First-principles data

According to HSE06 on r²SCAN geometries, Si_Zn-doped Zn2SnO4 (P4122) at 6.25% site fraction, 1.5×10²¹ Si/cm³ (ordered array of neutral impurities, 4 nearest-neighbor O, pure host's r2SCAN lattice, local symmetry 2, spin-orbit coupling neglected) (remark: this method missed its lab check; another form is close in energy, and other methods may prefer it) has an optical effective mass along c (undoped host with as many electrons in rigid bands) of 0.556 m_e and an optical effective mass perpendicular to c (undoped host with as many electrons in rigid bands) of 0.573 m_e.

At the DFT (r2SCAN) level, an O atom (bonded to 3 Ga; 2.66 Å from the defect) at an O vacancy holding two H (charge 0; as two H on metals; the missing O was bonded to 3 Ga; nearest metals Ga at 1.7 Å, Ga at 2.1 Å, Ga at 2.9 Å, Ga at 3.2 Å and Ga at 3.5 Å) in am-Ga2O3 (remark: not checked against measurements; a learned potential made the glass; with the core hole its sign may differ) shows an initial-state O 1s binding-energy shift (relative to its element's mean in the defect-free film) of -0.04 eV and an initial-state O 1s binding-energy shift (relative to the same atom without the defect) of -0.59 eV.

At the HSE06-D3(BJ)//r²SCAN+rVV10 level, the reaction Sb(CH3)3(g) → Sb(CH3)2* + CH3* (dissociative adsorption) at two atoms of one trimer (bare As and bare As) on bare InAs(111)B-(2×2) (1.92 nm² slab cell) (remark: r2SCAN+rVV10 missed its lab check on barriers) shows an activation barrier (from the adsorbed state) of 2.62 eV, a transition-state energy (relative to the separated reactants) of 1.75 eV and an overall barrier (largest rise from any state to a later one) of 2.62 eV.

According to PBEsol on HSE06 geometries, Ti on Hf's site next to interstitial O in HfO2 (Pca21) (charge -1, spin 1/2, about C1 symmetry, nucleus: O with 2 Hf at 2.02 to 2.10 Å and 1 Ti at 2.14 Å, 4.0 Å from the atom with the most spin) (remark: this charge is never the stable one; the electron may be partly the host's own) has an isotropic ¹⁷O hyperfine coupling a of -4.61 MHz, an axial ¹⁷O hyperfine coupling b (A∥ = a + 2b) of -8.63 MHz, a quadrupole coupling eQVzz/h of ¹⁷O of 2.03 MHz and a net spin on the atom (in its Voronoi cell) of 0.053 electrons.

At the LC-ωPBE-D3(BJ)/SMD//B3LYP-D4 level, wet-etch cleavage of the Si–Sb linkage in Si(OH)3–SbH2 by OH⁻ in aqueous solution, a cluster model for antimony-doped silicon (3 added explicit waters, c(etchant) = 1 mol/L, along the associative path) (remark: this method missed its lab check) shows a Gibbs energy of the reactant complex relative to the separated reactants (25 °C) of -10.1 kJ/mol, a Gibbs energy of the first transition state relative to the separated reactants (Si-O forms, 25 °C) of 44.3 kJ/mol, a Gibbs energy of the first intermediate relative to the separated reactants (adduct, 25 °C) of 8.1 kJ/mol, a Gibbs energy of the second intermediate relative to the separated reactants (with the bond broken and a new group on the center, 25 °C) of -57.3 kJ/mol, a Gibbs energy of the third transition state relative to the separated reactants (H transfer, 25 °C) of -20.9 kJ/mol and a Gibbs energy of the product complex relative to the separated reactants (25 °C) of -83.2 kJ/mol.

According to HISS, the Pt interstitial (Pt(i)) in sapphire (Al2O3) (N↑ − N↓ equivalent to 0 μB at q = +2 and 1 μB at q = +1) (remark: such values missed their lab check) has a relaxation energy (charge +2, from the geometry of charge +1) of 2.07 eV, a Huang Rhys factor (charge +2, from the geometry of charge +1) of 88, an effective phonon energy (charge +2, along the +2/+1 configuration coordinate) of 20 meV, a relaxation energy (charge +1, from the geometry of charge +2) of 2.10 eV, a Huang Rhys factor (charge +1, from the geometry of charge +2) of 81 and an effective phonon energy (charge +1, along the +2/+1 configuration coordinate) of 22 meV.

At the ωB97X-D3(BJ) level, the gas-phase TS for protolytic formation of MoO2(NH2)2 from MoO2(NH2)Br and NH3 with release of HBr (on the singlet potential energy surface) shows a H-Br distance (forming bond) of 1.59 Å and a H-Br Mayer bond order (forming bond) of 0.70.

According to RPBE, O diffusion along the coincidence interface of Ir(111) with bcc Ta(110) (6:5 surface unit cells, twist angle 19.5°, in-plane strain in Ta of 0.8% and -1.3%) (remark: the same calculation in r2SCAN missed its lab check; an idealized interface; metastable, as the host can rebuild around the defect; the defect probably lies lower away from the interface) has an activation energy including any defect formation (along [-101]) of 0.05 eV, an activation energy including any defect formation (along [1-21]) of 3.43 eV, an activation energy in the easiest direction minus the bulk's of -2.58 eV and an activation energy in the easiest direction minus the bulk's, plus the segregation energy of -5.33 eV.

At the G0W0@ωB97X-D3(BJ)//ωB97X-D3(BJ) level, gaseous WO2(OH)2 (name: dihydroxodioxotungsten) (remark: not checked against measurements) shows a binding energy of occupied level 1 (counted from the highest, with levels of like energy grouped) of 11.4 eV, a binding energy of occupied level 2 (counted from the highest, with levels of like energy grouped) of 12.2 eV, a binding energy of occupied level 3 (counted from the highest, with levels of like energy grouped) of 12.7 eV, a binding energy of occupied level 4 (counted from the highest, with levels of like energy grouped) of 13.1 eV, a binding energy of occupied level 5 (counted from the highest, with levels of like energy grouped) of 13.4 eV and a binding energy of occupied level 6 (counted from the highest, with levels of like energy grouped) of 14.2 eV.

According to HSE06 ΔSCF on r²SCAN geometries, an O atom (neighbours Ga at 1.82 Å (which has 4 O), Ga at 1.84 Å (4 O), In at 2.25 Å (6 O)) in amorphous phase of In-Ga-Zn-O with 2:3:1 cation stoichiometry (defect-free quenched configuration #3) (remark: not checked against measurements; a learned potential made the glass) has a core-level O 1s binding-energy shift (relative to its element's mean in the defect-free film) of 0.04 eV.

At the harmonic transition-state theory on r²SCAN+rVV10//rev-vdW-DF2 level, the elementary step Si3H8* → SiH3SiHSiH3* + H* on TaSi2(10-12) (Si termination) with N(CH3)2 pre-adsorbed at 3.9 per nm² (simulation cell of 1.53 nm² in the surface plane) (remark: the same calculation in rev-vdW-DF2 missed its lab check on clean surfaces' barriers; the surface itself rearranges; the layer rearranges into a higher form than its reference, and a lower one may exist; an adsorbed state may be short-lived; the saddle has no imaginary mode on a rigid slab; the saddle is mainly another motion than the bond's breaking) shows a log10 of the backward rate constant in s⁻¹ (300 °C, per site at unit coverages) of -1.8.

At the TASK level, a near-interface Si vacancy, HfO2/SiO2 on (001) Si (in Si, 7.2 Å from interface 1 (upper Si(001) face in contact with SiO2), site coordinated by 4 Si) (remark: one site in one model; a nearby site is lower; a lower state of another sort isn't counted; the defect moves or rebonds away from this site; the same calculation in HSE06 missed its lab check) shows an effective correlation energy U (charge 0) of 0.36 eV and an effective correlation energy U (charge -1) of 0.46 eV.

At the HSE06 on r²SCAN geometries level, an O atom (bonded to 2 In and 1 Ga; 3.06 Å from the defect) at an O vacancy holding one H (charge +1; as H on metal; the missing O was bonded to 4 In; nearest metals In at 2.2 Å, In at 2.2 Å, In at 2.5 Å, In at 2.6 Å and Ga at 3.6 Å) in amorphous oxide of In and Ga in the atomic ratio 2:1 (remark: such values missed their lab check; a learned potential made the glass; the sign means little, as η is near 1) shows a quadrupole coupling C_Q of ¹⁷O of 4.17 MHz.

According to transition-state theory on HSE06-D3(BJ)//r²SCAN+rVV10 with a ωB97M-V cluster correction, the etch step (*Ge)SiH2(OH) + H2O(g) → *GeH + SiH2(OH)2(g) (H2O breaking the last Si-Ge back bond) on (111)-oriented germanium in which every top surface atom carries one H atom (periodic slab with a lateral area of 1.25 nm²) (remark: r2SCAN+rVV10 missed its lab check on barriers) has a log10 of the rate of crossing the barrier in s⁻¹ (from the gas at 1 Torr, per free site, 25 °C) of -13.9, a log10 of the rate of crossing the barrier in s⁻¹ (from the gas at 1 Torr, per free site, 250 °C) of -7.0, a log10 of the rate of crossing the barrier in s⁻¹ (from the gas at 1 Torr, per free site, 600 °C) of -3.2, a log10 of the rate constant of crossing the barrier in s⁻¹ (from the adsorbed state, 25 °C) of -9.5, a log10 of the rate constant of crossing the barrier in s⁻¹ (from the adsorbed state, 250 °C) of -0.7 and a log10 of the rate constant of crossing the barrier in s⁻¹ (from the adsorbed state, 600 °C) of 4.0.

At the r²SCAN+rVV10//rev-vdW-DF2 level, (CH3)3CNH2 on MeCp-covered Rh(111) (MeCp coverage 1.9 nm⁻²) (simulation cell of 1.57 nm² in the surface plane) (remark: the same calculation in rev-vdW-DF2 missed its lab check on clean surfaces; the slab's lower magnetic state isn't used; the clean surface's cell may differ in width) shows a change in adsorption energy from the clean surface (positive if weaker) of 0.23 eV.

According to hybrid DFT (HSE06), substitutional Be (Be(C)) in cubic diamond (C) (charge 0, spin 1, about Cs symmetry, nucleus: C with 4 C at 1.50 to 1.55 Å, 1.5 Å from the atom with the most spin, mean of 2 alike, the lower in isotropic coupling's size of 2 such) has a principal ¹³C hyperfine value (smallest in size) of -0.73 MHz, a principal ¹³C hyperfine value (middle in size) of -5.50 MHz, a principal ¹³C hyperfine value (largest in size) of -6.33 MHz and a core-polarization part of the isotropic ¹³C hyperfine coupling of -0.94 MHz.

At the r²SCAN on HSE06 geometries level, the Al-Be pair (Al(Si)–Be(Si)) in 4H-SiC (P6_3mc, No. 186) (4H polytype, charge 0, spin 1/2, on the hexagonal site of Si and the quasi-cubic site of Si, about Cs symmetry, nucleus: Si with 4 C at 1.87 to 1.91 Å, 1.87 Å from the atom with the most spin, mean of 2 alike) (remark: the ground state is unsure; may be spin-contaminated) shows a net spin on the atom (in its Voronoi cell) of -0.001 electrons.

At the LAK on r²SCAN geometries level, a Zn atom (bonded to 4 O; 3.35 Å from the defect) at an O vacancy holding two H (charge 0; as two H on metals; the missing O was bonded to 4 Zn; nearest metals Zn at 1.7 Å, Zn at 2.0 Å, Zn at 2.5 Å, Zn at 3.1 Å and Zn at 3.4 Å) in amorphous oxide of In and Zn in the atomic ratio 1:3 (remark: such values missed their lab check; a learned potential made the glass; includes a lasting rearrangement of the glass) shows a quadrupole coupling C_Q of ⁶⁷Zn of -19.5 MHz.

At the r²SCAN+rVV10 level, one H2 molecule in La2Si2O7 in non-crystalline form (at one cell's bottleneck, in a ring of 2 La, 3 Si and 5 O atoms, centred 1.76 Å from the nearest atom of the undisturbed glass, closest contact H to O 1.96 Å) (remark: not checked against measurements; a learned potential made the glass; a structure isn't fully relaxed; the top is approximate, as no saddle converged) shows a barrier to permeation (highest point of the easiest path through the glass, relative to the free gas) of 0.97 eV, a barrier to diffusion (highest point of the easiest path through the glass, relative to the lowest site) of 0.89 eV and a zero-point correction to the barrier to permeation of 0.16 eV.

According to r²SCAN+rVV10, initially bare ZrN(100), after adsorbing 1.2 H per nm² (0.84 nm² cell) has a number of broken back bonds in the cell of 0.

According to r²SCAN+rVV10, initially bare tetragonal SrTiO3(001), SrO-ended, after replacing 7.4 O per nm² by S (lateral cell area of 1.21 nm²) (remark: a rebuilt layer, which a real surface needn't reach) has a mean Bader charge before the modification (surface Sr bonded to 4 S of the added atoms) of 1.61 e, a mean Bader charge after the modification (surface Sr bonded to 4 S of the added atoms) of 1.52 e, a mean length of the intact back bonds to O before the modification (surface Sr bonded to 4 S of the added atoms) of 2.623 Å and a mean length of the intact back bonds to O after the modification (surface Sr bonded to 4 S of the added atoms) of 2.753 Å.

According to r²SCAN+rVV10, a free-standing (101) film of 2 cation layers cut from rutile (P42/mnm) SnO2 (bare) (remark: not checked against measurements; the k-mesh can miss a band edge) has an electron affinity (from the bulk band edge, mean of both faces) of 6.15 eV.

At the rev-vdW-DF2 level, an adlayer of acac on Ir(100) (1.19 nm² cell, acac: acetylacetonate) (remark: not checked against measurements) shows a mean formation energy per adsorbate (0.8 per nm², against CH4(g), H2O(g) and H2(g)) of 3.57 eV, a mean formation energy per adsorbate (1.7 per nm², against CH4(g), H2O(g) and H2(g)) of 3.43 eV, a mean formation energy per adsorbate (2.5 per nm², against CH4(g), H2O(g) and H2(g)) of 3.92 eV, a mean formation energy per adsorbate (3.4 per nm², against CH4(g), H2O(g) and H2(g)) of 4.23 eV and a mean formation energy per adsorbate (5.0 per nm², against CH4(g), H2O(g) and H2(g)) of 5.12 eV.

According to r²SCAN on HSE06 geometries, Bi on the Hf site (Bi(Hf)) in hafnon (HfSiO4) (charge 0, spin 1/2, about D2d symmetry, nucleus: O with 1 Si at 1.63 Å, 1 Hf at 2.20 Å and 1 Bi at 2.21 Å, 2.21 Å from the atom with the most spin, mean of 4 alike) (remark: in a test radical the isotropic part was over 25% off the all-electron value) has an isotropic ¹⁷O hyperfine coupling a of -63.7 MHz and an axial ¹⁷O hyperfine coupling b (A∥ = a + 2b) of -16.4 MHz.